DFT results

When the wet-etch step in which HBr in water breaks the Ga-N bond of the GaN cluster model Ga(OH)2(H2O)-NH2 (extra explicit H2O: 3, etchant: 1 mol/L, preassociated, pathway: metal binds incoming ligand first) is calculated with r2SCAN-D4/SMD//B3LYP-D4 (remark: this method missed its lab check; the metal has fewer neighbors than in many solids, so may react far more easily than its film; the metal may hold too few waters; ωB97M-V's barriers on metals are below measured ones), the Gibbs energy barrier at 25 °C (largest rise from the reactants or any minimum reached first) is 36.7 kJ/mol and the log10 of the Eyring rate per bond in s⁻¹ (25 °C, 1 mol/L of preassociated etchant) is 6.4.

When the wet-etch step in which H3PO4 in water breaks the Si-N bond of the SiCN cluster model Si(CH3)(NH2)2-NHSiH3 (with 3 extra explicit water molecules and 1 M etchant, via an associative route other than the lowest route identified) is calculated with PBE0-D3(BJ)/SMD//B3LYP-D4 (remark: this method missed its lab check; ωB97M-V's Si-N barriers are far below those from measured etch rates), the Gibbs energy barrier at 25 °C (largest rise from the reactants or any minimum reached first) is 60.4 kJ/mol.

We ran ωB97M-V/C-PCM//B3LYP-D4 on the aqueous-phase hydrolysis of the Ge-O linkage by H3O⁺ in the Ge(OH)3-OGeH3 cluster representing GeO2 (3 additional explicit H₂O, etchant at 1 mol L⁻¹, associative reaction path) (remark: this method missed its lab check; probably too high, as the hydronium must stay beside the bond) and found that its Gibbs energy barrier at 25 °C (largest rise from the reactants or any minimum reached first) is 71.0 kJ/mol and its log10 of the Eyring rate per bond in s⁻¹ (25 °C, 1 mol/L of etchant) is 0.4.

When the aqueous hydrolysis of the Si-N bond of Si(NH2)3-NHSiH3 (Si3N4 cluster model) assisted by ethylenediamine (EDA) (3 additional explicit H₂O, etchant at 1 mol L⁻¹, associative reaction path) is calculated with PBE0-D3(BJ)/SMD//B3LYP-D4 (remark: this method missed its lab check; probably overstates the barrier, as another protonated group would leave first; ωB97M-V's Si-N barriers are far below those from measured etch rates), the Gibbs energy barrier at 25 °C (largest rise from the reactants or any minimum reached first) is 64.7 kJ/mol and the log10 of the Eyring rate per bond in s⁻¹ (25 °C, 1 mol/L of etchant) is 1.5.